Simulation summary

With PET-MAD-S 1.6 (machine-learned potential), we obtain for BaCuBi in P-6m2 a ΔE_f of -0.7 eV per atom.
With LDA, we obtain for Ga₄Al₂P₃As₃ in P-4m2 (remark: doubtful: it includes the strain energy of another functional's geometry) a ΔE_f of -0.4 eV per atom.
With r²SCAN+D3(BJ), we obtain for Cu₂TeBr₆ in R-3 a ΔE_f of -0.5 eV per atom.
Calculations on VMo₄ in C2/m with r²SCAN+SOC yield a ΔE_f of -0.1 eV per atom.
With PBEsol, we obtain for YSc₃Al₂N₆ in Cm a ΔE_f of -1.6 eV per atom.
Calculations on a 2D form of YInI₆ in C2 (layer number N = 1) with MS1 (remark: doubtful: it includes the strain energy of another functional's geometry) yield a ΔE_f of -1.1 eV per atom.
With PET-OMAD-S (machine-learned potential), we obtain for Cd₃Zn₃S₂Te₄ in Pm a ΔE_f of -0.4 eV per atom.
With PBEsol, we obtain for Rh₄Ni in I4/m a ΔE_f of 0.0 eV per atom.
With r²SCAN+rVV10+SOC, we obtain for Ca₂SnTe₃ in Immm (remark: doubtful: it includes the strain energy of another functional's geometry) a ΔE_f of -1.3 eV per atom.
Calculations on GaAl2As3 in Pmn21 with PBEsol yield a ΔE_f of -0.4 eV per atom.
Calculations on SnMoSe3Te in Pm with HSE06 (remark: doubtful: it includes the strain energy of another functional's geometry) yield a ΔE_f of -0.2 eV per atom.
Calculations on Rb₂PbGe₂Se₄ in C2/m with LDA (remark: doubtful: it includes the strain energy of another functional's geometry) yield a ΔE_f of -0.7 eV per atom.
Calculations on CaPb in P4/mmm with r2SCAN yield a ΔE_f of -0.7 eV per atom. In the lab, it shows a formation enthalpy of -28.6 kcal/mol (298 K).
With MACE-MPA-0 (machine-learned potential), we obtain for NiAs-type NbS a ΔE_f of -0.9 eV per atom.
Calculations on TiFeCoSn in F-43m with r²SCAN+rVV10 (remark: doubtful) yield a ΔE_f of -0.2 eV per atom.
With vdW-DF3-opt2, we obtain for Hf₂PtSe₄TeS in Cm a ΔE_f of -1.0 eV per atom.
Calculations on Pd₂PTe₃ in P-3m1 with r2SCAN yield a ΔE_f of -0.2 eV per atom.
With r2SCAN, we obtain for Hg₂Zn₃Se₃Te₂ in Cm a ΔE_f of -0.5 eV per atom.
Calculations on Zr₂Ti₃Ge₄ in P2₁/c with PBEsol yield a ΔE_f of -0.9 eV per atom.
Calculations on RbKGeF6 in P3m1 with PBEsol yield a ΔE_f of -2.8 eV per atom.
Calculations on Hf₄Ti₂SiGe₃ in Cm with MACE-MPA-0 (machine-learned potential) yield a ΔE_f of -0.6 eV per atom.
With PBEsol, we obtain for FeCoNi2Pt4 in I4/mmm a ΔE_f of -0.1 eV per atom.
With r2SCAN, we obtain for RuCo2CuAl4 in I4/mmm a ΔE_f of -0.5 eV per atom.
With HSE06, we obtain for Pt₈Ge in I4/mmm (remark: doubtful: it includes the strain energy of another functional's geometry) a ΔE_f of -0.2 eV per atom.